Computed values

compound & case & functional & remark & energy of the heaped or upright form less the flat-lying form [eV] \\
\hline
6-atom copper nucleus on the clean RuO$_{2}$(110) surface & prior to any reaction with the substrate & r²SCAN+rVV10 & this method missed its lab check; the slab's magnetism may be an artefact & 0.23 \\
a 4-atom Ru cluster on TiN(111), with a full layer of O in the places of the next N & unreacted with the surface & RPBE & the same calculation in r2SCAN+rVV10 missed its lab check; its magnetic state differs between methods; an idealized termination & 0.32 \\
supported Ag cluster of 4 atoms on α-SiO$_{2}$(101) (cristobalite) with 4.9 single SiOH/nm² & prior to any reaction with the substrate & rev-vdW-DF2 & the same calculation in r2SCAN+rVV10 missed its lab check; may include a change of the surface itself & -0.01 \\
Zn2/Ru(0001) & prior to any reaction with the substrate & r²SCAN+rVV10 & this method missed its lab check; the program warned about an electronic state & 1.42 \\